First-principles data

r2SCAN on HSE06 geometries run on alpha-quartz SiO2, (K_{i} + Mg_{Si}) complex, charge 0, spin 1/2, about C1 symmetry, nucleus: Si with 4 O at 1.59 to 1.66 Å, 3.65 Å from the atom with the most spin (remark: HSE06, which gave the structure, may spread the hole too far) finished: net unpaired spin inside the atomic Voronoi polyhedron = 0.006 electrons